{"formula": "oxygen-vacancy–sulfur complex near the interface of an amorphous SiO₂ film on amorphous InGaZnO₄", "case": "a-InGaZnO₄ side of interface 1, d = 1.3 Å", "xc": "HSE06", "remark": "one site in one model; shallow levels aren't counted; the passivant doesn't stay bonded at the defect; includes a wider rearrangement of the stack; a more oxidized form may be more stable; its depth differs with its charge", "equilibrium charge state for EF = E_VBM of a-InGaZnO₄ [e]": 6}